Computed values

Mg(AsF6)2 (P-1) was studied in r2SCAN+rVV10, where its effective mass of holes at 19° to the b-axis equals 17 m_0, its effective mass of holes at 18° to the bc-plane normal equals 32 m_0 and its hole effective mass m_h* at 13° from the (001) normal equals 45 m_0.
Within r2SCAN+U, RbPb2NpCl8 (P2/m) is found to have a volume per atom of 33.9 Å^3/atom.
Within r²SCAN, NaPu4O12 (C2/m) is found to have a net spin moment μ_S from a spin-orbit calculation of 8.41 μB per formula unit.
SrCa2SnTe4 (P2/m) was studied in r2SCAN with spin–orbit coupling, where its spin splitting of the valence band equals 0.00 meV, its valence-band spin-splitting constant equals 0.00 eV Å, its conduction-band spin splitting equals 0.00 meV and its CB spin-splitting coefficient α equals 0.00 eV Å.
Within r2SCAN shifted to the HSE06 gap, Zn4Be3Si3O12S (P-43n) is found to have a refractive index n (λ → ∞) of 1.71, an ion-clamped dielectric constant of 2.94, a refractive index at 589 nm of 1.73, an Abbe value of 53, a direct absorption edge (α = 1 μm⁻¹) of 5.99 eV and a calculated absorption onset energy minus bandgap of 0.14 eV.
CsCl-type ErCd was studied in r²SCAN (remark: metallic, and in good metals electrons carry most of the heat), where its Pugh ratio (K/G) equals 2.06, its longitudinal sound velocity equals 3.41 km/s, its transverse sound velocity equals 1.85 km/s, its average elastic wave velocity v_m equals 2.07 km/s, its Debye characteristic temperature equals 211 K and its κ_L,min equals 0.46 W/mK.
CsLaSeS (R3m) was studied in r2SCAN+rVV10, where its DOS-weighted average of E − E_VBM over occupied Se 4p states equals -0.81 eV, its S 3p orbital occupancy per atom equals 4.9 and its DOS-weighted average of E − E_VBM over occupied S 3p states equals -1.21 eV.
Ta2NbSi6 (C222) was studied in r²SCAN (remark: metallic, and in good metals electrons carry most of the heat), where its electronic thermal conductivity κ_e at 300 K estimated using the Wiedemann-Franz law equals 24 W/mK, its Pugh ratio (K/G) equals 1.24, its longitudinal sound velocity equals 7.09 km/s, its transverse sound velocity equals 4.43 km/s, its average elastic wave velocity v_m equals 4.88 km/s, its Debye characteristic temperature equals 596 K and its κ_L,min equals 1.5 W/mK.
SmH2I (R-3m) was studied in r2SCAN+rVV10, where its mean Bader atomic volume of samarium equals 17.2 Å³, its mean Bader atomic volume of hydrogen equals 8.5 Å³ and its mean Bader atomic volume of iodine equals 40.4 Å³.
MgCoSiO4 olivine was studied in r2SCAN+U, where its m_e* equals 23.00 m_0.
Within r²SCAN, BaRh3Sn2 (P6/mmm) is found to have a density of states at the Fermi level with spin-orbit coupling of 0.35 per eV per atom.
Rb2CaMnI6 (R-3) was studied in r2SCAN+U+rVV10, where its absolute local spin moment on Mn including SOC equals 4.63 μ_B.